Task: estimate the r2SCAN result for a neutral zinc-on-aluminum antisite in monoclinic Sc3Zn9Al2 [C2/m] (28-atom supercell).
Answer: average displacement of first-nearest-neighbor atoms away from the defect site -0.017 Å and max. displacement of host atoms 0.029 Å

Task: estimate the r2SCAN result for a neutral Te vacancy (next to 3 Pb and 3 Sn) in MgPb3Sn2Te6 [P-1] (36-atom cell).
Answer: average displacement of first-nearest-neighbor atoms away from the defect site -0.176 Å and max. displacement of host atoms 0.728 Å